First-principles data

crystal  symmetry  system  theory  result
MnFePd3Ni3  Amm2, no. 38  +1.5% uniaxial strain along [010]  DFT (PBE)  unit-cell parameter a 3.721 Å; lattice parameter b 7.676 Å; unit-cell parameter c 7.395 Å; ρ 9.530 g cm⁻³; ⟨dNN⟩ 2.590 Å; smallest first-neighbour distance of manganese 2.597 Å
TiNbN2  P2/m  -  PET-OMat-S (machine-learned potential)  arithmetic mean of the Voigt and Reuss shear moduli 119.5 GPa; polycrystalline Young's modulus (Hill) 312.5 GPa; Poisson's ratio (Voigt–Reuss–Hill average) 0.307; polycrystalline longitudinal elastic wave velocity vl 7.957 km/s; transverse sound velocity vt of the polycrystalline aggregate 4.197 km/s; elastic-constant Debye temperature TD 641.5 K
PtPd2Ni3Si3  Amm2, no. 38  -  PET-OMAD-S (machine-learned potential)  cell volume per atom 12.4 Å³/atom
AuAgAl4  Cccm  -  DFT (PBEsol)  ρ 6.647 g cm⁻³; ⟨dNN⟩ 2.656 Å; unit-cell parameter a 5.361 Å; lattice parameter b 8.687 Å; unit-cell parameter c 8.855 Å; average distance from the Ag site to its 10 nearest neighbors 2.716 Å